Formula  Symmetry  Theory  Result
Mg12Pd5Ga2  C2/m  DFT (r2SCAN)  mean Bader basin volume (Mg) 8.1 Å³; mean Bader basin volume (Pd) 36.9 Å³; mean Bader basin volume (Ga) 36.6 Å³
Cs2(N3)I  P4/mbm, tetragonal  r²SCAN+rVV10  mean Bader basin volume (Cs) 37.2 Å³; mean Bader basin volume (N) 15.6 Å³; mean Bader basin volume (I) 54.2 Å³
ScHfIn6  P4/mmm  DFT (r2SCAN)  mean Bader basin volume (Sc) 13.2 Å³; mean Bader basin volume (Hf) 18.4 Å³; mean Bader basin volume (In) 24.6 Å³
YFe4Ni8  I4/mmm, tetragonal  DFT (r2SCAN)  mean Bader basin volume (Y) 13.8 Å³; mean Bader basin volume (Fe) 11.2 Å³; mean Bader basin volume (Ni) 12.8 Å³
LaCuO3  P21/c, monoclinic  DFT (r2SCAN)  mean Bader basin volume (La) 20.2 Å³; mean Bader basin volume (Cu) 9.2 Å³; mean Bader basin volume (O) 15.0 Å³
Nd2AlO3N  I4mm, tetragonal  DFT (r2SCAN)  mean Bader basin volume (Nd) 15.9 Å³; mean Bader basin volume (Al) 3.1 Å³; mean Bader basin volume (O) 11.9 Å³; mean Bader basin volume (N) 15.7 Å³
K4NiO4  P42/nmc, tetragonal  r²SCAN+U  mean Bader basin volume (K) 19.4 Å³; mean Bader basin volume (Ni) 8.7 Å³; mean Bader basin volume (O) 18.1 Å³
La3Mg2Ag4  C2/m, monoclinic  DFT (r2SCAN)  mean Bader basin volume (La) 25.7 Å³; mean Bader basin volume (Mg) 9.9 Å³; mean Bader basin volume (Ag) 33.1 Å³